DFT results

rhombohedral LiNbO$_3$ [R3c, no. 161], +2.4% [0001] uniaxial strain by r²SCAN+D3(BJ)-ATM+SOC => calculated minimum direct band gap 4.026 eV [observed: unstrained LiNbO3 (R3c): smallest direct gap = 4.3 eV (single crystal, 298 K, direct transition)]
YAlB [Cmcm], on the lattice of YAlC by r²SCAN+D3(BJ) => calculated band gap 0.00 eV
ordered BaS$_{0.5}$Se$_{0.5}$ [R$\bar{3}$m, no. 166] by optB88-vdW => volume 34.6 A^3/atom
CuAu$_2$In [P4/mmm, no. 123] by PBEsol => E$_{form}$ -0.09 eV per atom
Cs$_2$NaAlBr$_6$ [Fm$\bar{3}$m, no. 225] by PBEsol => total (electronic + ionic) dielectric constant 8.4
Li$_2$InGaS$_4$ [I$\bar{4}$, no. 82] by optB88-vdW => CBM effective mass 0.33 m_e
Na$_2$CuSbS$_4$ [I$\bar{4}$2m, no. 121] by HSE06 => E$_{form}$ -0.63 eV per atom
MnTe [F-43m], on the lattice of MgTe by PBEsol+DMFT => maximum long-time d-shell magnetic moment in the paramagnetic phase 4.835 μ_B, max. instantaneous d moment 4.851 μ_B